{"formula": "baddeleyite-type hafnium dioxide", "case": "Nb-for-Hf substitution adjacent to a Lu-for-Hf substitution (Nb_Hf–Lu_Hf), charge -1, spin 1/2, about C1 symmetry", "xc": "PBEsol on HSE06 geometries", "net spin on all the Hf atoms [electrons]": 0.08, "net spin on all the Lu atoms [electrons]": 0.00, "net spin on all the Nb atoms [electrons]": 0.68, "net spin on all the O atoms [electrons]": 0.24}